DFT results

QSGW with the vertex run on Sr₄Se₃S (R3̄m, rhombohedral) finished: Eg (QSGW with vertex corrections) = 4.42 eV, minimum vertical gap Eg,dir at the vertex-corrected QSGW level = 5.01 eV
QSGW with the vertex run on MgHfN2 (I41/amd) finished: Eg (QSGW with vertex corrections) = 2.42 eV, minimum vertical gap Eg,dir at the vertex-corrected QSGW level = 2.42 eV
QSGW with the vertex run on Ga₄SnSb₂Te (I4̄2m, tetragonal) finished: Eg (QSGW with vertex corrections) = 0.85 eV, minimum vertical gap Eg,dir at the vertex-corrected QSGW level = 0.85 eV
QSGW with the vertex run on Ga₂TeS₂ (I4₁md, tetragonal) finished: Eg (QSGW with vertex corrections) = 3.66 eV, minimum vertical gap Eg,dir at the vertex-corrected QSGW level = 3.77 eV